Simulation summary

[PBEsol + non-self-consistent spin-orbit coupling on rescaled r2SCAN geometries] Pd2Al3 (space group P-3m1), free-standing 0.97 nm diameter [0001] nanowire, 24 atoms per repeat, as Al14Pd10, 300 K, current along the wire (remark: not checked against measurements): ballistic conductance (Fermi level shifted by -0.2 eV) = 5.74 G₀, ballistic conductance (Fermi level shifted by -0.1 eV) = 5.50 G₀, ballistic conductance (Fermi level shifted by +0.1 eV) = 5.86 G₀, ballistic conductance (Fermi level shifted by +0.2 eV) = 5.99 G₀
[PBEsol on rescaled r2SCAN geometries] RuAl (space group Pm-3m), free-standing 0.44 nm diameter [111] nanowire, 6 atoms per repeat, as Al3Ru3, 300 K, current along the wire (remark: not checked against measurements): ballistic conductance (Fermi level shifted by +0.1 eV) = 2.17 G₀
[r²SCAN] Al3Ti (space group I4/mmm), free-standing 0.43 nm diameter [001] nanowire, D022 structure, 8 atoms per repeat, as Al6Ti2, 300 K, current along the wire (remark: not checked against measurements; partly reconstructed from the ideal cut; magnetic here, unlike the bulk, perhaps spuriously; another spin state competes): ballistic conductance = 2.00 G₀, ballistic conductance per cross-sectional area = 1.06 ×10¹⁵ S/m², ratio to the bulk's ballistic conductance per area = 2.12, ratio to the bulk's conductivity (at the same constant relaxation time) = 3.94, share of the ballistic conductance in the majority spin channel = 25 %
[RPBE on rescaled r2SCAN geometries] triniobium aluminide (space group Pm-3n, no. 223), freestanding [100]-oriented nanowire, 1.02 nm in diameter,, 24 atoms per unit cell, composition Al6Nb18, T = 300 K, transport along the wire axis (remark: not checked against measurements): ballistic conductance = 3.83 G₀, ballistic conductance per cross-sectional area = 0.360 ×10¹⁵ S/m², ratio to the bulk's ballistic conductance per area = 0.374, ratio to the bulk's conductivity (at the same constant relaxation time) = 0.255, share of the ballistic conductance in the majority spin channel = 70 %